DFT results

Te₃W [Cmcm], under +5.4% shear between [001] and [100] / r²SCAN+rVV10 / nearest-neighbor distance averaged over all atoms: 2.778 Å / d_min(W–first shell): 2.760 Å / longest W–neighbour distance in the first coordination sphere: 2.897 Å
ordered NbS₁.₅Te₀.₅, sheet / r2SCAN meta-GGA / nearest-neighbor distance averaged over all atoms: 2.525 Å / geometric thickness (center to center of the outermost atoms): 3.497 Å / a-axis lattice constant: 3.438 Å / b lattice parameter: 5.950 Å / mean Nb-site bond distance (CN = 6): 2.563 Å
Co3Cu [P-6m2], +1.6% biaxial strain in the (0001) plane, other dimensions held / DFT (PBEsol) / nearest-neighbor distance averaged over all atoms: 2.443 Å / d_min(Cu–first shell): 2.501 Å / longest Cu–neighbour distance in the first coordination sphere: 2.543 Å
MoPdSi₃Ti [Amm2], same cell size and shape as TiMoNiSi₃ / DFT (PBEsol) / nearest-neighbor distance averaged over all atoms: 2.462 Å / mean Pd-site bond distance (CN = 6): 2.477 Å